{"formula": "rutile germanium dioxide", "sg": "P42/mnm", "case": "O vacancy, charge +1, spin 1/2, about C2v symmetry, nucleus: Ge with 6 O at 1.87 to 1.95 Å, 3.41 Å from the atom with the most spin", "xc": "r²SCAN on HSE06 geometries", "remark": "this charge is never the stable one", "⁷³Ge quadrupolar coupling constant [MHz]": 16.9, "net spin within the atom's Voronoi cell [electrons]": 0.019}